Relaxed structures from a DFT study of interstitial Be at the Ga core of the 90° Shockley partial in GaAs (F-43m)

They can include metastable forms and reference structures, such as a clean host or a free molecule. Learned potentials proposed many of the starting structures, and made any amorphous part.

The defect in the dipole's cell (As288BeGa288), relaxed in r2SCAN:
577
Lattice="19.6274 -19.6999 0.0151 21.968 19.6999 -0.0305 0 0 16.0337" pbc="T T T"
As 20.426 -16.828 0.031
Ga 22.708 -15.994 0.031
As 15.674 -13.544 0.027
As 22.614 -13.542 0.019
Ga 17.989 -12.717 0.025
Ga 24.888 -12.68 0.013
As 10.982 -10.268 0.029
As 17.963 -10.253 0.014
As 24.862 -10.247 0.002
Ga 13.313 -9.434 0.005
Ga 20.281 -9.436 0.01
As 20.317 -6.977 0.003
Ga 22.635 -6.154 -0.003
Ga 29.465 -6.246 0.003
Ga 8.599 -6.137 0.021
Ga 15.699 -6.144 0
As 8.508 -3.667 0.024
As 36.185 -3.733 0.027
Ga 3.805 -2.871 0.026
As 38.159 -0.429 0.009
Ga 1.105 0.414 0.04
As 35.43 2.807 0.023
As 7.625 2.919 0
As 21.153 2.874 -0.012
As 14.409 3.068 -0.002
Ga 37.731 3.689 0.014
Ga 16.704 3.791 0.001
As 30.607 6.091 0.022
As 16.729 6.216 0.001
As 23.594 6.16 -0.008
Ga 32.947 6.933 0.015
Ga 19.027 7.017 -0.007
Ga 25.928 6.967 -0.004
As 12.138 9.43 -0.016
As 25.955 9.431 -0.002
As 19.03 9.458 -0.001
Ga 14.435 10.237 0.017
Ga 28.281 10.249 0.01
Ga 21.33 10.275 -0.007
As 21.282 12.725 -0.006
As 28.25 12.719 -0.001
Ga 16.665 13.528 0.004
Ga 23.584 13.542 -0.007
As 23.473 15.996 -0.01
Ga 18.819 16.819 0
Ga 31.744 -3.001 0.104
As 3.451 -0.419 0.095
Ga 35.796 0.328 0.083
Ga 7.828 0.464 0.051
Ga 13.874 0.704 0.12
Ga 30.604 3.598 0.061
As 14.394 12.667 0.05
As 32.206 -0.684 0.419
Ga 11.459 0.621 1.534
As 12.243 -3.603 1.875
As 28.744 -0.485 1.938
Ga 24.329 0.415 1.925
As 16.975 -16.827 2.038
Ga 19.27 -15.991 2.036
As 19.166 -13.535 2.026
As 26.045 -13.493 2.001
Ga 14.467 -12.76 2.033
Ga 21.466 -12.715 2.022
As 14.466 -10.271 2.018
As 21.433 -10.261 2.012
As 28.312 -10.254 1.989
Ga 30.621 -9.485 2
Ga 9.817 -9.412 2.034
Ga 16.796 -9.437 2.02
Ga 23.732 -9.434 2.011
As 30.61 -7.068 1.993
As 16.837 -6.964 2.016
As 23.758 -6.985 2.002
As 9.822 -6.914 2.023
Ga 19.174 -6.153 2.008
Ga 26.065 -6.183 1.994
Ga 12.172 -6.095 1.951
As 5.026 -3.672 2.035
As 19.299 -3.691 2.007
As 26.151 -3.732 1.988
Ga 21.641 -2.86 1.992
Ga 28.455 -2.938 1.983
Ga 14.662 -2.802 1.959
Ga 35.091 -2.833 2.04
As 15.089 -0.353 1.975
As 21.962 -0.412 1.976
Ga 17.434 0.437 1.979
Ga 39.285 0.414 2.001
As 4.237 2.874 2.016
As 17.732 2.884 2.004
As 24.647 2.864 1.978
As 10.973 2.988 1.966
Ga 34.18 3.53 2.041
Ga 20.044 3.71 1.996
Ga 27.029 3.651 1.983
Ga 6.478 3.775 1.996
Ga 13.249 3.846 1.986
As 34.107 6.049 2.014
As 27.098 6.126 1.993
As 20.138 6.165 1.997
As 13.279 6.257 2.008
Ga 29.449 6.924 2.033
Ga 8.702 7.021 1.964
Ga 15.59 7.01 2.007
Ga 22.451 6.991 1.996
As 15.585 9.439 2.016
As 22.479 9.448 1.999
As 29.465 9.417 2.014
Ga 17.875 10.267 2.003
Ga 24.795 10.269 2
As 17.826 12.71 2.002
As 24.763 12.731 2
Ga 20.114 13.536 1.999
Ga 27.08 13.563 2.006
As 20.001 15.982 1.993
Ga 22.279 16.815 1.992
As 21.978 19.272 2
Ga 32.885 -6.224 2.083
As 32.854 -3.803 2.128
Ga 7.341 -2.799 2.067
As 34.635 -0.449 2.068
Ga 4.645 0.428 2.079
As 31.729 2.727 2.091
As 7.044 -0.337 2.204
Ga 31.056 0.322 2.268
As 11.792 -0.417 3.72
Ga 11.151 -2.821 3.924
Ga 27.641 0.383 3.903
Ga 35.946 0.38 3.904
As 20.437 -16.824 4.039
Ga 22.722 -15.992 4.041
As 15.69 -13.538 4.032
As 22.618 -13.542 4.026
Ga 18.001 -12.713 4.029
Ga 24.903 -12.712 4.023
As 10.982 -10.273 4.033
As 17.972 -10.253 4.02
As 24.865 -10.27 4.012
Ga 27.161 -9.473 4
Ga 13.303 -9.405 4.013
Ga 20.288 -9.437 4.016
As 20.322 -6.98 4.009
As 27.161 -7.044 3.998
As 13.322 -6.91 3.991
Ga 29.469 -6.315 3.993
Ga 22.636 -6.154 4.005
Ga 15.672 -6.105 4.009
Ga 8.664 -6.027 4.034
As 29.47 -3.908 3.971
As 22.75 -3.701 3.996
As 36.236 -3.738 4.013
As 15.764 -3.626 4.009
As 8.678 -3.511 4.039
Ga 3.781 -2.88 4.03
Ga 25.07 -2.886 3.99
Ga 18.151 -2.843 4.002
As 3.455 -0.423 4.031
As 18.465 -0.395 4.026
As 25.335 -0.434 3.971
As 38.272 -0.427 4.039
Ga 1.132 0.42 4.017
Ga 14.083 0.444 4.042
Ga 20.836 0.427 3.99
As 28.16 2.81 4.008
As 35.459 2.83 4.037
As 14.303 2.901 3.973
As 21.161 2.874 3.995
As 7.571 3.006 4.014
Ga 16.608 3.711 4.002
Ga 23.501 3.699 3.984
Ga 37.756 3.702 4.01
Ga 9.839 3.838 4.012
As 16.694 6.158 4.007
As 23.604 6.162 3.994
As 9.854 6.256 3.963
Ga 32.947 6.926 4.013
Ga 12.147 7.043 4.011
Ga 18.997 6.981 4
Ga 25.938 6.979 3.993
As 19.016 9.43 4.001
As 12.137 9.461 4.005
As 25.973 9.451 3.999
Ga 14.444 10.234 4.023
Ga 21.317 10.259 4.003
Ga 28.304 10.286 4.009
As 14.421 12.659 4.043
As 21.273 12.711 4.003
As 28.301 12.775 4.004
Ga 16.69 13.524 4.013
Ga 23.573 13.532 4.003
As 23.457 15.986 3.999
Ga 18.868 16.818 4.009
Ga 31.697 -3.033 4.147
Ga 30.599 3.566 4.087
As 30.607 6.068 4.057
Ga 8.064 0.619 4.297
As 31.221 -0.633 4.63
Ga 10.289 0.611 5.348
As 28.906 -0.61 5.736
As 34.884 -0.453 5.931
As 10.959 2.918 5.945
Ga 19.278 -15.991 6.049
As 19.169 -13.534 6.037
As 26.047 -13.498 6.039
Ga 14.509 -12.71 6.03
Ga 21.471 -12.716 6.034
As 21.434 -10.261 6.024
As 28.315 -10.251 6.007
As 14.485 -10.238 6.015
Ga 30.616 -9.462 6.024
Ga 9.817 -9.41 6.034
Ga 16.81 -9.42 6.017
Ga 23.734 -9.437 6.016
As 16.844 -6.955 6.003
As 23.758 -6.99 6.01
As 30.611 -7.039 6.02
As 9.824 -6.913 6.034
Ga 26.067 -6.201 6.007
Ga 12.168 -6.071 6.012
Ga 19.179 -6.148 6.007
As 26.141 -3.756 5.997
As 4.995 -3.706 6.026
As 19.301 -3.691 5.995
As 12.223 -3.577 6.012
Ga 28.444 -3.003 5.953
Ga 21.64 -2.862 5.996
Ga 35.102 -2.914 6.009
Ga 7.293 -2.819 6.029
Ga 14.635 -2.785 6.044
As 21.947 -0.413 5.989
Ga 24.274 0.433 5.976
Ga 39.362 0.429 6.021
As 4.23 2.878 6.035
As 17.708 2.873 6.007
As 24.626 2.876 5.995
Ga 13.242 3.743 5.986
Ga 20.03 3.699 5.996
Ga 26.993 3.688 5.981
Ga 34.263 3.679 6.036
Ga 6.485 3.766 6.042
As 34.159 6.146 6.022
As 13.268 6.182 5.993
As 20.132 6.156 6.003
As 27.084 6.151 6.003
Ga 8.707 7.017 5.986
Ga 15.568 6.985 6.011
Ga 22.448 6.978 5.998
Ga 29.434 6.951 6.031
As 15.58 9.421 6.022
As 22.473 9.436 6.005
As 29.459 9.435 6.018
Ga 17.876 10.243 6.007
Ga 24.79 10.252 6.004
As 17.84 12.684 6.005
As 24.751 12.712 6.005
Ga 20.123 13.53 6.013
Ga 27.064 13.537 6.003
As 20.021 15.98 6.013
Ga 22.299 16.821 6.015
As 22.06 19.285 6.029
As 16.979 -16.822 6.052
Ga 32.909 -6.26 6.063
As 32.88 -3.833 6.108
As 6.75 -0.404 6.095
Ga 4.468 0.417 6.071
Ga 17.333 0.431 6.054
As 31.933 2.802 6.111
As 14.94 -0.333 6.176
Ga 32.622 0.412 6.338
As 10.188 -0.406 7.635
Ga 27.874 0.403 7.835
Ga 10.804 -2.796 7.917
As 25.471 -0.422 7.914
Ga 35.937 0.373 7.934
As 15.681 -13.534 8.042
As 22.629 -13.534 8.04
Ga 17.997 -12.708 8.039
Ga 24.908 -12.674 8.031
As 10.98 -10.259 8.044
As 17.965 -10.245 8.028
As 24.882 -10.234 8.024
Ga 13.311 -9.427 8.021
Ga 20.284 -9.43 8.025
Ga 27.19 -9.446 8.019
As 20.317 -6.971 8.017
As 27.207 -6.999 8.014
As 13.351 -6.949 7.994
Ga 29.51 -6.192 8.018
Ga 8.589 -6.134 8.038
Ga 15.696 -6.141 8.014
Ga 22.636 -6.149 8.011
As 36.23 -3.782 8.008
As 8.497 -3.673 8.039
As 15.822 -3.681 8.002
As 22.754 -3.691 8.001
As 29.565 -3.742 7.998
Ga 3.809 -2.877 8.05
Ga 18.184 -2.865 8.007
Ga 25.078 -2.864 7.987
As 18.529 -0.42 8
As 38.249 -0.433 8.011
Ga 20.852 0.428 7.988
As 28.192 2.844 7.96
As 35.454 2.819 8.038
As 7.634 2.879 8.015
As 21.151 2.876 8.003
As 14.377 3.009 8.007
Ga 23.488 3.706 7.998
Ga 37.76 3.704 8.029
Ga 9.87 3.778 7.954
Ga 16.661 3.769 8.01
As 30.608 6.091 8.03
As 9.853 6.204 7.978
As 16.722 6.2 8.013
As 23.591 6.161 8.008
Ga 32.943 6.946 8.019
Ga 12.147 6.999 7.992
Ga 19.018 7.007 8.009
Ga 25.924 6.967 8.011
As 12.139 9.422 7.997
As 19.027 9.45 8.016
As 25.951 9.43 8.014
Ga 14.437 10.223 8.027
Ga 28.276 10.248 8.023
Ga 21.328 10.266 8.013
As 21.284 12.716 8.018
As 28.244 12.715 8.014
Ga 16.692 13.483 8.007
Ga 23.586 13.536 8.016
As 23.478 15.99 8.019
Ga 18.854 16.802 8.014
As 20.442 -16.823 8.059
Ga 22.724 -15.989 8.052
As 3.474 -0.422 8.12
Ga 1.147 0.421 8.091
Ga 7.906 0.403 8.07
Ga 30.608 3.598 8.059
As 14.408 12.654 8.058
Ga 31.884 -3.014 8.17
Ga 13.906 0.629 8.256
As 32.447 -0.625 8.642
Ga 11.665 0.592 9.275
As 34.695 -0.606 9.8
As 12.238 -3.579 9.866
As 28.753 -0.471 9.905
Ga 24.326 0.422 9.934
As 11.008 2.904 9.919
As 19.167 -13.531 10.042
As 26.054 -13.508 10.023
Ga 14.467 -12.755 10.044
Ga 21.468 -12.71 10.037
As 14.464 -10.267 10.033
As 21.435 -10.256 10.027
As 28.318 -10.288 10.021
Ga 30.617 -9.5 10.01
Ga 9.817 -9.403 10.05
Ga 16.795 -9.436 10.035
Ga 23.735 -9.428 10.025
As 30.604 -7.08 10.009
As 16.834 -6.964 10.032
As 23.764 -6.978 10.015
As 9.826 -6.906 10.037
Ga 19.171 -6.152 10.023
Ga 26.072 -6.173 10.007
Ga 12.173 -6.067 9.963
As 19.298 -3.69 10.021
As 26.16 -3.719 9.993
Ga 35.104 -3.021 10.026
Ga 21.638 -2.857 10.004
Ga 28.467 -2.927 9.994
Ga 14.68 -2.81 9.987
As 15.218 -0.396 10.045
As 21.965 -0.41 9.986
Ga 17.509 0.425 10.029
Ga 39.27 0.423 10.036
As 4.246 2.871 10.044
As 17.733 2.88 10.011
As 24.645 2.868 9.991
Ga 34.154 3.556 10.03
Ga 20.04 3.711 10.011
Ga 27.026 3.653 9.997
Ga 6.493 3.758 9.987
Ga 13.238 3.84 9.983
As 27.097 6.128 10.007
As 34.101 6.064 10.019
As 20.138 6.165 10.015
As 13.285 6.25 10.012
Ga 29.445 6.932 10.04
Ga 8.723 6.976 9.996
Ga 15.591 7.004 10.017
Ga 22.451 6.988 10.015
As 15.587 9.432 10.029
As 22.477 9.444 10.02
As 29.465 9.423 10.025
Ga 17.877 10.259 10.023
Ga 24.794 10.263 10.019
As 17.828 12.702 10.029
As 24.761 12.724 10.023
Ga 20.116 13.529 10.022
Ga 27.077 13.553 10.025
As 20.001 15.979 10.024
Ga 22.28 16.814 10.019
As 21.965 19.271 10.031
As 16.984 -16.821 10.057
Ga 19.281 -15.985 10.056
Ga 32.893 -6.301 10.104
As 5.021 -3.685 10.059
Ga 7.337 -2.822 10.086
Ga 4.634 0.423 10.103
As 31.705 2.758 10.114
As 32.855 -3.881 10.196
As 7.011 -0.365 10.198
Ga 31.025 0.365 10.343
As 11.796 -0.395 11.607
Ga 11.175 -2.785 11.924
Ga 27.659 0.377 11.909
Ga 9.878 3.717 11.936
As 15.671 -13.55 12.046
As 22.613 -13.542 12.043
Ga 17.989 -12.722 12.043
Ga 24.898 -12.715 12.031
As 10.982 -10.271 12.047
As 17.965 -10.26 12.035
As 24.861 -10.274 12.026
Ga 27.16 -9.483 12.015
Ga 13.302 -9.401 12.029
Ga 20.281 -9.441 12.03
As 27.154 -7.053 12.012
As 20.319 -6.983 12.022
As 13.323 -6.906 12.001
Ga 29.462 -6.33 12.011
Ga 22.632 -6.154 12.016
Ga 15.677 -6.114 12.035
Ga 8.67 -6.026 12.049
As 29.45 -3.92 11.984
As 22.748 -3.699 12.005
As 15.777 -3.641 12.035
Ga 25.066 -2.879 11.994
Ga 18.163 -2.848 12.024
As 25.343 -0.428 11.974
As 38.071 -0.432 11.976
Ga 1.106 0.416 12.048
Ga 14.085 0.424 12.025
Ga 20.881 0.427 12.024
Ga 35.674 0.394 11.992
As 28.155 2.811 12.023
As 35.41 2.847 12.028
As 14.313 2.893 11.968
As 21.168 2.877 12.009
As 7.574 2.999 12.043
Ga 16.614 3.709 12.007
Ga 23.507 3.7 12.002
Ga 37.743 3.687 12.019
As 9.882 6.163 12.004
As 16.697 6.158 12.02
As 23.608 6.162 12.012
Ga 32.943 6.93 12.031
Ga 12.151 7.03 12.009
Ga 18.999 6.983 12.019
Ga 25.942 6.977 12.012
As 12.129 9.447 12.017
As 19.014 9.433 12.026
As 25.976 9.449 12.017
Ga 14.443 10.205 12.041
Ga 21.316 10.258 12.023
Ga 28.307 10.285 12.025
As 21.269 12.711 12.028
As 28.306 12.773 12.021
Ga 16.678 13.507 12.04
Ga 23.571 13.529 12.023
As 23.452 15.983 12.024
Ga 18.833 16.818 12.02
As 20.436 -16.826 12.059
Ga 22.719 -15.99 12.056
As 36.208 -3.747 12.071
As 8.694 -3.508 12.052
Ga 3.777 -2.885 12.05
As 3.433 -0.429 12.052
As 18.529 -0.404 12.067
Ga 30.576 3.606 12.112
As 30.597 6.094 12.069
As 14.416 12.625 12.075
Ga 31.672 -3.048 12.186
Ga 7.911 0.604 12.285
As 31.142 -0.646 12.605
Ga 10.202 0.54 13.15
As 28.87 -0.642 13.762
Ga 21.456 -12.724 14.048
As 21.422 -10.269 14.038
As 28.311 -10.276 14.016
As 14.482 -10.243 14.03
Ga 30.609 -9.479 14.037
Ga 16.809 -9.428 14.038
Ga 23.722 -9.445 14.027
As 30.593 -7.061 14.038
As 16.848 -6.964 14.026
As 23.744 -6.997 14.022
As 9.829 -6.915 14.049
Ga 19.182 -6.153 14.027
Ga 26.051 -6.21 14.016
Ga 12.174 -6.078 14.026
As 26.109 -3.765 14.004
As 4.997 -3.71 14.044
As 19.31 -3.696 14.017
As 12.235 -3.578 14.014
Ga 28.411 -3.039 13.974
Ga 21.649 -2.864 14.015
Ga 7.303 -2.843 14.035
As 21.977 -0.417 14.023
As 34.716 -0.449 14.036
Ga 24.305 0.427 14.004
Ga 39.208 0.408 14.014
As 4.227 2.879 14.049
As 17.717 2.885 14.019
As 24.631 2.874 14.014
Ga 20.041 3.702 14.012
Ga 26.996 3.682 14.007
Ga 13.331 3.803 13.984
As 27.087 6.148 14.023
As 34.153 6.14 14.036
As 13.28 6.222 14.007
As 20.136 6.159 14.021
Ga 8.71 6.992 13.99
Ga 15.589 6.996 14.027
Ga 22.453 6.979 14.016
As 15.583 9.427 14.048
As 22.477 9.436 14.023
As 29.461 9.438 14.038
Ga 17.874 10.259 14.03
Ga 24.793 10.251 14.022
As 17.825 12.702 14.041
As 24.753 12.711 14.022
Ga 20.109 13.543 14.028
Ga 27.067 13.532 14.019
As 19.994 15.996 14.03
Ga 22.275 16.827 14.026
As 21.956 19.284 14.018
As 16.95 -16.829 14.061
Ga 19.257 -16.002 14.059
As 19.152 -13.544 14.052
As 26.04 -13.491 14.052
Ga 14.502 -12.716 14.051
Ga 9.821 -9.415 14.053
Ga 32.888 -6.279 14.082
As 32.833 -3.863 14.137
Ga 35.034 -2.9 14.061
Ga 14.644 -2.794 14.062
As 6.719 -0.425 14.129
Ga 4.439 0.418 14.086
Ga 17.369 0.444 14.063
As 31.89 2.836 14.114
As 11.057 2.857 14.051
Ga 34.228 3.669 14.069
Ga 6.474 3.782 14.058
Ga 29.433 6.956 14.057
As 14.969 -0.333 14.153
Ga 32.39 0.426 14.363
Be 11.695 1.003 15.222
As 10.127 -0.459 15.672
As 25.493 -0.431 15.946
Ga 27.901 0.39 15.886
Ga 27.166 -9.463 16.02
As 13.354 -6.954 16.01
As 27.169 -7.029 16.023
As 29.48 -3.824 16.012
As 15.824 -3.68 16.023
As 22.756 -3.696 16.023
Ga 10.851 -2.873 15.955
Ga 18.189 -2.866 16.025
Ga 25.08 -2.871 16.014
As 18.523 -0.42 16.022
Ga 20.855 0.426 16.011
As 28.195 2.837 15.985
Ga 23.493 3.703 16.018
Ga 9.866 3.8 16.006
As 9.857 6.22 15.994
Ga 12.155 7.009 16.018
